We ran r²SCAN on Y2Ti2Co15 in R-3m and found that its formation energy per atom is -0.1 eV/atom.

We ran r2SCAN+rVV10 on SrZrSe3 in Pnma and found that its formation energy per atom is -1.9 eV/atom.

When Ga2GeS in I-42d is calculated with HSE06+D3, the formation energy per atom is -0.4 eV/atom.

When PbZr3O7 in P2_1/m is calculated with r²SCAN, the formation energy per atom is -3.2 eV/atom.

We ran r²SCAN on ScCoSi in Pnma and found that its formation energy per atom is -0.8 eV/atom.

We ran r²SCAN on Y3Ni6Al2 in Im-3m and found that its formation energy per atom is -0.5 eV/atom.

When Ca7MgNb8F48 in P-1 is calculated with r²SCAN, the formation energy per atom is -3.6 eV/atom.

We ran r²SCAN on Zr5CuSn3 in P63/mcm and found that its formation energy per atom is -0.6 eV/atom.

We ran HSE on MgSn2O5 in Cmcm and found that its formation energy per atom is -1.9 eV/atom.

We ran r2SCAN+rVV10 on BaPbI4 in C2/m and found that its formation energy per atom is -1.4 eV/atom.

When Ge2Sb2S5 in P-3m1 is calculated with r2SCAN+D4, the formation energy per atom is -0.2 eV/atom.

When Hf2TaC3 in Pnma is calculated with r²SCAN, the formation energy per atom is -1.0 eV/atom.